Simulation summary

YAlWO₆ [#149] by PET-OMAD-S+D3(BJ) (machine-learned potential) => atomic volume 11.5 Å^3/atom
Mg₂ZnO₃ [#71] by optB88-vdW => atomic volume 9.8 Å^3/atom